Calculated properties

[PET-MAD-S 1.6 (machine-learned potential)] Ta6FeAlGa in P-6, uniaxial strain ∥ [0001]: +1%: strain energy per atom = 0.471 meV atom⁻¹, tension-positive uniaxial stress = 1.090 GPa
[PET-MAD-S 1.6 (machine-learned potential)] SrPtCuGa2 in P4/nmm, +1.5% biaxial strain in (001), no Poisson relaxation: strain energy per atom = 4.647 meV atom⁻¹, average in-plane stress (tensile positive) = 2.494 GPa
[PET-OMAD-S (machine-learned potential)] BaZn2Si2O7 in Cmcm, +3% shear strain between [100] and [001]: strain energy per atom = 1.845 meV atom⁻¹, shear stress τ = 1.401 GPa
[PBEsol] AgCd2AlSe4 in Cm, uniaxial strain ∥ [100]: +3%: strain energy per atom = 3.007 meV atom⁻¹, tension-positive uniaxial stress = 1.304 GPa
[PET-OMat-S (machine-learned potential)] Pd6NiBi in P4/mmm, uniaxial strain ∥ [001]: -2%: strain energy per atom = 1.038 meV atom⁻¹, tension-positive uniaxial stress = -0.952 GPa
[MEAM (force field)] A15 V3Pd, +1.12% shear, axes [001] and [110]: strain energy per atom = 0.361 meV atom⁻¹, shear stress τ = 0.719 GPa
[MACE-MPA-0 (machine-learned potential)] Cu3AsS4 in P-43m, -2.4% biaxial strain in (001), no Poisson relaxation: strain energy per atom = 9.526 meV atom⁻¹, average in-plane stress (tensile positive) = -3.583 GPa
[rev-vdW-DF2] Ga2IBr in C2/m, -2.4% biaxial strain in (001), no Poisson relaxation: strain energy per atom = 7.328 meV atom⁻¹, average in-plane stress (tensile positive) = -1.363 GPa
[SevenNet-l3i5 (machine-learned potential)] Ag6GeSO8 in I4_1/amd, biaxial ε_∥ = -0.5%, (001) plane: strain energy per atom = 0.136 meV atom⁻¹, average in-plane stress (tensile positive) = -0.304 GPa
[rVV10] GeH3Cl in Cmc2_1, biaxial ε_∥ = -1%, (001) plane: strain energy per atom = 0.156 meV atom⁻¹, average in-plane stress (tensile positive) = -0.164 GPa
[PBEsol] orthorhombic In2W3O12, biaxial ε_∥ = +1.5%, (001) plane: strain energy per atom = 1.617 meV atom⁻¹, average in-plane stress (tensile positive) = 0.968 GPa
[PET-OMAD-S (machine-learned potential)] Ir7Pt in Fmm2, uniaxial strain ∥ [001]: -3%: strain energy per atom = 22.90 meV atom⁻¹, tension-positive uniaxial stress = -17.82 GPa
[PET-OMat-S (machine-learned potential)] Ga2AlAs3 in I-4m2, biaxial ε_∥ = -2.4%, (001) plane: strain energy per atom = 9.145 meV atom⁻¹, average in-plane stress (tensile positive) = -2.666 GPa
[CHGNet 0.3.0 (machine-learned potential)] Al4Se4TeS in Pmm2, -3% biaxial strain in the (100) plane: strain energy per atom = 5.218 meV atom⁻¹, average in-plane stress (tensile positive) = -1.059 GPa
[PET-OMat-S (machine-learned potential)] RhPt5 in P4/mmm, +4.5% biaxial strain in the (001) plane, other dimensions held: strain energy per atom = 86.53 meV atom⁻¹, average in-plane stress (tensile positive) = 17.92 GPa
[PET-OMat-S (machine-learned potential)] Ag4Co in Ibam, under uniaxial strain of +1.5% in the [100] direction, other dimensions fixed: strain energy per atom = 1.173 meV atom⁻¹, tension-positive uniaxial stress = 1.461 GPa
[PET-MAD-S 1.6 (machine-learned potential)] Y2Pt in Pnma, +2% biaxial strain in (100), no Poisson relaxation: strain energy per atom = 9.480 meV atom⁻¹, average in-plane stress (tensile positive) = 2.884 GPa
[BEEF-vdW] Sn2Ge2Si3 in R3m, +1.6% biaxial strain in the (0001) plane: strain energy per atom = 5.186 meV atom⁻¹, average in-plane stress (tensile positive) = 2.014 GPa
[EAM (force field)] FePtNi4 in Cmmm, +4.5% biaxial strain in the (100) plane, other dimensions held: strain energy per atom = 48.45 meV atom⁻¹, average in-plane stress (tensile positive) = 13.28 GPa
[Stillinger-Weber (force field)] 4H-ZnS, +3.6% shear, axes [0001] and [1-100]: strain energy per atom = 1.710 meV atom⁻¹, shear stress τ = 0.794 GPa
[PBEsol] BaSbH in P1, biaxial ε_∥ = +1.5%, (010) plane (remark: doubtful): strain energy per atom = 1.458 meV atom⁻¹
[r2SCAN+D3(BJ)] RuO4 in C2/c, biaxial ε_∥ = -2%, (100) plane: strain energy per atom = 2.021 meV atom⁻¹, average in-plane stress (tensile positive) = -0.824 GPa
[SevenNet-0 (machine-learned potential)] CaSb2RuO6 in R3, uniaxial strain ∥ [0001]: -4.5%: strain energy per atom = 3.310 meV atom⁻¹, tension-positive uniaxial stress = -1.639 GPa
[PBEsol] chalcopyrite CdGeAs2, biaxial ε_∥ = -2.4%, (100) plane: strain energy per atom = 7.785 meV atom⁻¹, average in-plane stress (tensile positive) = -2.084 GPa